Compound	Case	Method	Remark	Result
cluster of 3 Ru atoms on the bare GaN(101̄0) surface	lowest-energy isomer identified, without surface reaction	GGA-PBEsol	the same calculation in r2SCAN+rVV10 missed its lab check; the intact adatom is only metastable; the flat form isn't level	energy per atom to break the cluster up completely into isolated adatoms on the surface 1.17 eV; detachment energy of one atom to an isolated adatom 1.11 eV
V_O–2H complex near the Al₂O₃/GaN(0001) interface	1.1 Å deep in a-Al₂O₃ on Ga-face GaN (0001), interface 1	r²SCAN	one site in one model; a metastable level in HSE06; the same calculation in HSE06 missed its lab check	Fermi level position above the GaN VBM where the stable charge state changes between +1 and 0 0.81 eV
amorphous In-Zn oxide (In:Zn = 1:1)	O atom (of a hydroxyl; neighbours Zn at 1.98 Å (which has 4 O), In at 2.15 Å (5 O), Zn at 2.20 Å (4 O); H at 1.004 Å; 1.0 Å from the defect) at interstitial H (charge +1; as a hydroxyl; nearest metals Zn at 2.5 Å, Zn at 2.5 Å, In at 2.6 Å, Zn at 2.9 Å and Zn at 2.9 Å)	LAK on r²SCAN geometries	such values missed their lab check; a learned potential made the glass	C_Q (e²qQ/h) of ¹⁷O -4.39 MHz; asymmetry η_Q of the quadrupole coupling tensor 0.49
polar orthorhombic (Pca21) HfO₂ with Y on 6.25% of the cation sites and compensating vacancies on 1.56% of the O sites, with the dopants filling adjacent cation planes in turn, normal to the polar phase's b axis	fully relaxed Hf₃₀Y₂O₆₃ supercell, single-domain, x_1 along the long axis and x_3 along P, with P referenced to fluorite	r²SCAN+rVV10	not checked against measurements	elastic stiffness coefficient c11 (Voigt notation) 389 GPa; elastic stiffness coefficient c22 (Voigt notation) 395 GPa; elastic stiffness coefficient c33 (Voigt notation) 386 GPa; elastic stiffness coefficient c23 (Voigt notation) 126 GPa; elastic stiffness coefficient c13 (Voigt notation) 113 GPa; elastic stiffness coefficient c12 (Voigt notation) 150 GPa
Ge(111):F with one F per top Ge	etch step (*Ge)GeF3 + Br2(g) → *GeBr + GeBrF3(g) (Br2 breaking the last Ge-Ge back bond; once the site has reacted with 2 F2), 1.25 nm² surface cell	r²SCAN+rVV10	an adsorbed atom starts beneath the surface	bond length of the newly formed Ge–Br bond in the product state 2.36 Å
isolated tantalum adatom on the (0001) surface of ruthenium subjected to 1.5% tensile biaxial strain	-	GGA-PBEsol	the same calculation in r2SCAN+rVV10 missed its lab check on metal adatoms	adsorption energy relative to the free atom (negative = bound) -8.747 eV
amorphous In-Ga oxide (In:Ga = 2:1)	Ga atom (neighbours O at 1.87, 1.88, 1.89 and 1.89 Å; nearest metal In at 2.90 Å; 2.15 Å from the defect) at an O vacancy (charge +2; the missing O was bonded to 1 In and 2 Ga; nearest metals Ga at 2.1 Å, Ga at 2.2 Å, In at 2.3 Å, Ga at 3.2 Å and In at 3.5 Å)	HSE06 ΔSCF on r²SCAN geometries	not checked against measurements; a learned potential made the glass; without the cell's charged background, about 0.2 eV higher per unit of positive charge	XPS chemical shift ΔE_b of the Ga 2p level relative to its mean in the defect-free film 0.21 eV
(CH₃)₂NNH₂* → N(CH₃)₂* + NH₂* on Rh(111) precovered with 6.0 Cl atoms/nm²	surface cell area 1.01 nm²	harmonic transition-state theory on r²SCAN+rVV10//rev-vdW-DF2	the same calculation in rev-vdW-DF2 missed its lab check on clean surfaces' barriers; the layer rearranges into a higher form than its reference, and a lower one may exist; any barrier to entering the layer is left out; the slab's lower magnetic state isn't used; may be too fast, as any rise to the separated fragments isn't counted	log10 of the reactive uptake coefficient at 300 °C, excluding site blocking by the layer 0.0
single Mo adatom at an A step (with a square microfacet) of fcc Co(111)	-	transition-state theory on RPBE	the same calculation in r2SCAN+rVV10 missed its lab check on barriers; the adatom is metastable, as it's lower once it enters or rearranges the surface; functionals disagree on its spin; the prefactor is assumed, and may be tenfold off; only a scale, as the barrier is under 3 kT	single-path rate of adatom descent at the step via atomic exchange at 400 °C 1.8e+11 s⁻¹
gallium zinc oxide (amorphous, 1 Ga per 5 Zn)	O atom (bonded to 4 Zn at 1.85 to 2.07 Å), no defects, quench #6	LAK on r²SCAN geometries	such values missed their lab check; a learned potential made the glass	C_Q (e²qQ/h) of ¹⁷O 2.29 MHz
amorphous SiO₂ with a surface OH density of 4.1 nm⁻²	band of the Si-O stretch of OH bonded to Si (mixed with the bend of OH bonded to Si; motion of the slab's own bonds; the higher in wavenumber of 2 such; one mode per cell) at the reacting site after the step O-H* + Si(nPr)Cl3 → O-Si(nPr)Cl2* + HCl, cell area 1.5 nm²	rev-vdW-DF2	such values missed their lab check in r2SCAN+rVV10; one small patch, and a learned potential made the glass; the product may have lower forms	ω_harm 943 1/cm
thermal atomic layer deposition of nickel on Ni(111) from cyclopentadienylnickel nitrosyl and then H₂O	doses: 10 Pa for 2 s then 100 Pa for 10 s, with 5 s purges	a mean-field microkinetic model on optB88-vdW//rev-vdW-DF2 (worse than guessing on published processes)	this model missed its lab check; the model has no sink for the precursor's carbon, so any that stays limits growth; self-limited growth	net Ni GPC at 300 °C 3.4 atoms/nm²; net Ni GPC at 400 °C 4.3 atoms/nm²